DFT results

According to r2SCAN, Ca6In5Ga (Cmmm) has an occupation n_4p per Ga atom of 2.7 and a centroid of the occupied Ga 4p PDOS (E$_{F}$ = 0) of -1.45 eV.

At the r2SCAN+rVV10 level, rhombohedral TlScSeS (R3m) shows an occupation n_6s per Tl atom of 1.8, a DOS-weighted average of E − E$_{VBM}$ over occupied Tl 6s states of -5.14 eV, an occupation n_6p per Tl atom of 1.0, an occupation n_3d per Sc atom of 1.6, an occupation n_4p per Se atom of 4.7 and a DOS-weighted average of E − E$_{VBM}$ over occupied Se 4p states of -2.69 eV.

According to r2SCAN+U, Ba3LaFe2O9 (P-3m1) has an occupation n_3d per Fe atom of 5.6, a centroid of the occupied Fe 3d PDOS (E$_{F}$ = 0) of -5.78 eV, an occupation n_2p per O atom of 5.0 and a centroid of the occupied O 2p PDOS (E$_{F}$ = 0) of -2.17 eV.

According to r2SCAN+rVV10, monoclinic AgHgInBr$_{4}$ (C2/m) has an occupation n_5p per In atom of 1.5, an occupation n_4p per Br atom of 5.4 and a DOS-weighted average of E − E$_{VBM}$ over occupied Br 4p states of -2.39 eV.

According to r2SCAN, Dy2Ni2In (Cmmm) has an occupation n_5p per In atom of 2.3 and a centroid of the occupied In 5p PDOS (E$_{F}$ = 0) of -2.09 eV.

According to r2SCAN, orthorhombic Y$_{6}$PtZn$_{5}$ (Cmmm) has an occupation n_4d per Y atom of 2.4, a centroid of the occupied Y 4d PDOS (E$_{F}$ = 0) of -1.98 eV, an occupation n_5d per Pt atom of 9.0, a centroid of the occupied Pt 5d PDOS (E$_{F}$ = 0) of -3.55 eV, an occupation n_3d per Zn atom of 9.9 and a centroid of the occupied Zn 3d PDOS (E$_{F}$ = 0) of -7.27 eV.

According to r2SCAN, cubic ZrFeIrIn (F$\bar{4}$3m) has an occupation n_5s per In atom of 1.1, a centroid of the occupied In 5s PDOS (E$_{F}$ = 0) of -6.89 eV, an occupation n_5p per In atom of 2.5 and a centroid of the occupied In 5p PDOS (E$_{F}$ = 0) of -3.38 eV.

At the r2SCAN level, TaFe6P4 (P-6m2) shows an occupation n_5d per Ta atom of 4.1, a centroid of the occupied Ta 5d PDOS (E$_{F}$ = 0) of -3.57 eV, an occupation n_3d per Fe atom of 6.9, a centroid of the occupied Fe 3d PDOS (E$_{F}$ = 0) of -2.64 eV, an occupation n_3p per P atom of 3.7 and a centroid of the occupied P 3p PDOS (E$_{F}$ = 0) of -5.74 eV.

According to r2SCAN, trigonal AgNbTeO$_{6}$ (P$\bar{3}$1c) has an occupation n_4d per Ag atom of 9.9, a DOS-weighted average of E − E$_{VBM}$ over occupied Ag 4d states of -1.10 eV, an occupation n_4d per Nb atom of 2.5, a DOS-weighted average of E − E$_{VBM}$ over occupied Nb 4d states of -4.98 eV, an occupation n_5s per Te atom of 0.7 and a DOS-weighted average of E − E$_{VBM}$ over occupied Te 5s states of -10.54 eV.

At the r2SCAN level, monoclinic Mg$_{3}$WO$_{6}$ (P2$_{1}$/c) shows an occupation n_5d per W atom of 3.0, a DOS-weighted average of E − E$_{VBM}$ over occupied W 5d states of -4.28 eV, an occupation n_2p per O atom of 5.2 and a DOS-weighted average of E − E$_{VBM}$ over occupied O 2p states of -2.10 eV.

According to r2SCAN+rVV10, CaInBi2 (P4/mmm) has an occupation n_5s per In atom of 1.6, a centroid of the occupied In 5s PDOS (E$_{F}$ = 0) of -4.79 eV, an occupation n_5p per In atom of 1.9, an occupation n_6s per Bi atom of 1.8, a centroid of the occupied Bi 6s PDOS (E$_{F}$ = 0) of -10.92 eV and an occupation n_6p per Bi atom of 3.5.

At the r2SCAN level, tetragonal ScTi$_{2}$Ir$_{9}$ (P4/mmm) shows an occupation n_3d per Sc atom of 2.0, a centroid of the occupied Sc 3d PDOS (E$_{F}$ = 0) of -2.69 eV, an occupation n_3d per Ti atom of 2.8, a centroid of the occupied Ti 3d PDOS (E$_{F}$ = 0) of -2.59 eV, an occupation n_5d per Ir atom of 7.9 and a centroid of the occupied Ir 5d PDOS (E$_{F}$ = 0) of -3.17 eV.

According to r2SCAN+rVV10, tetragonal SrBiSe$_{2}$F (P4/nmm) has an occupation n_2p per F atom of 5.8 and a DOS-weighted average of E − E$_{VBM}$ over occupied F 2p states of -4.64 eV.

At the r2SCAN+rVV10 level, rhombohedral SnAs$_{2}$Po$_{4}$ (R$\bar{3}$m) shows an occupation n_4s per As atom of 1.9, a centroid of the occupied As 4s PDOS (E$_{F}$ = 0) of -10.83 eV, an occupation n_4p per As atom of 3.2, a centroid of the occupied As 4p PDOS (E$_{F}$ = 0) of -3.78 eV, an occupation n_5s per Sn atom of 1.8 and a centroid of the occupied Sn 5s PDOS (E$_{F}$ = 0) of -6.65 eV.

According to r2SCAN, rhombohedral Sn$_{2}$PSe (R$\bar{3}$m) has an occupation n_5s per Sn atom of 1.7, a centroid of the occupied Sn 5s PDOS (E$_{F}$ = 0) of -6.30 eV, an occupation n_5p per Sn atom of 1.9, an occupation n_3p per P atom of 3.7, a centroid of the occupied P 3p PDOS (E$_{F}$ = 0) of -3.41 eV and an occupation n_4p per Se atom of 4.4.

At the r2SCAN level, rhombohedral HfZr$_{3}$Mo$_{8}$ (R3m) shows an occupation n_5d per Hf atom of 2.8, a centroid of the occupied Hf 5d PDOS (E$_{F}$ = 0) of -1.73 eV, an occupation n_4d per Zr atom of 2.9, a centroid of the occupied Zr 4d PDOS (E$_{F}$ = 0) of -1.69 eV, an occupation n_4d per Mo atom of 5.2 and a centroid of the occupied Mo 4d PDOS (E$_{F}$ = 0) of -2.28 eV.

At the r2SCAN+U level, monoclinic Mn$_{6}$O$_{11}$F (C2) shows an occupation n_3d per Mn atom of 4.8, a centroid of the occupied Mn 3d PDOS (E$_{F}$ = 0) of -5.10 eV, an occupation n_2p per O atom of 4.9, a centroid of the occupied O 2p PDOS (E$_{F}$ = 0) of -4.21 eV, an occupation n_2p per F atom of 5.6 and a centroid of the occupied F 2p PDOS (E$_{F}$ = 0) of -6.53 eV.

At the r2SCAN+rVV10 level, monoclinic TlMnNpSe$_{3}$ (P2$_{1}$/m) shows an occupation n_6s per Tl atom of 1.9, a DOS-weighted average of E − E$_{VBM}$ over occupied Tl 6s states of -5.14 eV, an occupation n_6p per Tl atom of 0.9, an occupation n_3d per Mn atom of 5.4, a DOS-weighted average of E − E$_{VBM}$ over occupied Mn 3d states of -3.55 eV and an occupation n_6d per Np atom of 2.0.

At the r2SCAN level, rhombohedral Sr$_{4}$InGa$_{2}$ (R$\bar{3}$m) shows an occupation n_4p per Ga atom of 3.0 and a centroid of the occupied Ga 4p PDOS (E$_{F}$ = 0) of -1.03 eV.

According to r2SCAN, hexagonal SrPtGe (P$\bar{6}$m2) has an occupation n_5d per Pt atom of 9.2, a centroid of the occupied Pt 5d PDOS (E$_{F}$ = 0) of -3.32 eV, an occupation n_4s per Ge atom of 1.6, a centroid of the occupied Ge 4s PDOS (E$_{F}$ = 0) of -8.67 eV, an occupation n_4p per Ge atom of 3.3 and a centroid of the occupied Ge 4p PDOS (E$_{F}$ = 0) of -2.75 eV.

According to r2SCAN, orthorhombic LaCuO$_{3}$ (Pbcm) has an occupation n_2p per O atom of 4.8 and a DOS-weighted average of E − E$_{VBM}$ over occupied O 2p states of -2.06 eV.

According to r2SCAN, orthorhombic Sr$_{4}$Pd$_{3}$Ag (Pmm2) has an occupation n_4d per Pd atom of 9.7, a centroid of the occupied Pd 4d PDOS (E$_{F}$ = 0) of -2.56 eV, an occupation n_4d per Ag atom of 9.9 and a centroid of the occupied Ag 4d PDOS (E$_{F}$ = 0) of -5.24 eV.

At the r2SCAN+rVV10 level, trigonal RbPbLaBr$_{6}$ (P$\bar{3}$1c) shows an occupation n_4p per Rb atom of 6.0, a DOS-weighted average of E − E$_{VBM}$ over occupied Rb 4p states of -9.15 eV, an occupation n_6s per Pb atom of 2.0, a DOS-weighted average of E − E$_{VBM}$ over occupied Pb 6s states of -5.97 eV, an occupation n_6p per Pb atom of 1.3 and an occupation n_5d per La atom of 1.6.

According to r2SCAN+rVV10, monoclinic Rb$_{3}$Np$_{2}$PuS$_{6}$ (C2/m) has an occupation n_4p per Rb atom of 6.0, a DOS-weighted average of E − E$_{VBM}$ over occupied Rb 4p states of -11.80 eV, an occupation n_6d per Np atom of 1.9, an occupation n_5f per Np atom of 4.2, a DOS-weighted average of E − E$_{VBM}$ over occupied Np 5f states of -0.64 eV and an occupation n_6d per Pu atom of 2.0.

According to r2SCAN, hexagonal Sc$_{3}$CuIn$_{3}$Si$_{2}$ (P$\bar{6}$2m) has an occupation n_3d per Sc atom of 1.9, a centroid of the occupied Sc 3d PDOS (E$_{F}$ = 0) of -2.00 eV, an occupation n_3d per Cu atom of 9.7, a centroid of the occupied Cu 3d PDOS (E$_{F}$ = 0) of -3.81 eV, an occupation n_5s per In atom of 1.1 and a centroid of the occupied In 5s PDOS (E$_{F}$ = 0) of -6.64 eV.

According to r2SCAN, monoclinic Zr$_{4}$CoNiBi$_{2}$ (Pm) has an occupation n_6s per Bi atom of 1.6, a centroid of the occupied Bi 6s PDOS (E$_{F}$ = 0) of -11.80 eV, an occupation n_6p per Bi atom of 3.7 and a centroid of the occupied Bi 6p PDOS (E$_{F}$ = 0) of -3.48 eV.

At the r2SCAN level, hexagonal BaMo$_{3}$As$_{3}$ (P6$_{3}$/m) shows an occupation n_5p per Ba atom of 6.0, a centroid of the occupied Ba 5p PDOS (E$_{F}$ = 0) of -13.32 eV, an occupation n_4d per Mo atom of 5.2, a centroid of the occupied Mo 4d PDOS (E$_{F}$ = 0) of -2.24 eV, an occupation n_4s per As atom of 1.7 and a centroid of the occupied As 4s PDOS (E$_{F}$ = 0) of -10.49 eV.

According to r2SCAN+rVV10, CsLiNbCl6 (P-31c) has an occupation n_5p per Cs atom of 6.0, a DOS-weighted average of E − E$_{VBM}$ over occupied Cs 5p states of -8.36 eV, an occupation n_4d per Nb atom of 3.5, an occupation n_3p per Cl atom of 5.5 and a DOS-weighted average of E − E$_{VBM}$ over occupied Cl 3p states of -3.80 eV.

According to r2SCAN, tetragonal RhZnSn (P4/nmm) has an occupation n_4d per Rh atom of 8.6, a centroid of the occupied Rh 4d PDOS (E$_{F}$ = 0) of -2.50 eV, an occupation n_3d per Zn atom of 10, a centroid of the occupied Zn 3d PDOS (E$_{F}$ = 0) of -7.16 eV, an occupation n_5s per Sn atom of 1.4 and a centroid of the occupied Sn 5s PDOS (E$_{F}$ = 0) of -7.50 eV.

At the r2SCAN+U level, rhombohedral La$_{2}$ZnNiO$_{6}$ (R$\bar{3}$) shows an occupation n_3d per Ni atom of 8.0, a DOS-weighted average of E − E$_{VBM}$ over occupied Ni 3d states of -3.51 eV, an occupation n_2p per O atom of 4.9 and a DOS-weighted average of E − E$_{VBM}$ over occupied O 2p states of -2.23 eV.

According to r2SCAN, monoclinic Ba$_{3}$LaV$_{3}$O$_{12}$ (Cm) has an occupation n_3d per V atom of 3.0, a DOS-weighted average of E − E$_{VBM}$ over occupied V 3d states of -2.71 eV, an occupation n_2p per O atom of 4.9 and a DOS-weighted average of E − E$_{VBM}$ over occupied O 2p states of -1.68 eV.

According to r2SCAN, monoclinic La$_{2}$NiZn (P2$_{1}$/m) has an occupation n_5d per La atom of 2.5, a centroid of the occupied La 5d PDOS (E$_{F}$ = 0) of -1.60 eV, an occupation n_4f per La atom of 0.2, a centroid of the occupied La 4f PDOS (E$_{F}$ = 0) of -1.33 eV, an occupation n_3d per Ni atom of 8.8 and a centroid of the occupied Ni 3d PDOS (E$_{F}$ = 0) of -1.92 eV.